Computed values

Crystal; Space group; System; Theory; Result
SiSrZn; P63/mmc, No. 194; Ge incorporated on the Si sublattice, sublattice concentration 1/8; HSE12s; DOS within ~0.4 eV of EF 0.169 states/eV per atom
Ca4PBr5; C2/m; -; DFT-PBEsol; me* 0.52 m_e
AlB6N7; C2, No. 5; neutral N vacancy (site 3 of 4), 56-site supercell; mBEEF; "net spin magnetisation per cell 0.999 Bohr magnetons; largest local magnetic moment (spin contribution) 0.138 Bohr magnetons"
As5Ga7Sb2; P1, No. 1; neutral Sb vacancy (site 2 of 2), 28-site supercell, all Δμ = 0 relative to the elemental phases; DFT-PBEsol; formation energy E_f 2.5 eV